Simulation summary

[r²SCAN] orthorhombic NiSi (space group #62), unsupported (010) film with a thickness of 1.17 nm, made, 7 atomic layers, with 3.5 H atoms/nm² adsorbed in an ordered layer on the top face, 300 K, current along [100] (remark: not checked against measurements): ballistic conductance per width = 7.55 G₀/nm, ballistic conductance per cross-sectional area = 0.501 ×10¹⁵ S/m², ratio to the bulk's ballistic conductance per area = 0.773, ratio to the bulk's conductivity (at the same constant relaxation time) = 0.494, ratio to the clean film's ballistic conductance (along the same crystal direction) = 0.838
[ωB97X-D3(BJ)] gaseous TaO(OH), name: hydroxooxotantalum: shortest Ta-O distance (center to ligand) = 1.700 Å, longest Ta-O distance (center to ligand) = 1.871 Å, O-Ta-O angle = 111 degrees
[LAK] β1-NiZn (space group #123), r2SCAN structure: product ρλ of resistivity and mean free path (constant mean free path, along a) = 14.2 ×10⁻¹⁶ Ω m², product ρλ of resistivity and mean free path (constant mean free path, along c) = 6.22 ×10⁻¹⁶ Ω m², product ρλ of resistivity and mean free path (constant mean free path, from the conductivity's mean over directions) = 9.95 ×10⁻¹⁶ Ω m²
[PBEsol] Ti at the Mo(110)/TiN(111) coincidence interface with N-terminated TiN, one solute atom per 0.98 nm², matched at 14:13 surface cells, rotated by 0.8°, TiN strained by 0.2% and -2.7% (remark: the same calculation in r2SCAN missed its lab check; an idealized interface, with no sites tried inside the TiN; the fracture surfaces are metastable): Rice-Wang change in the work of separation per solute atom (negative if embrittling) (solute on the TiN fracture surface) = -2.77 eV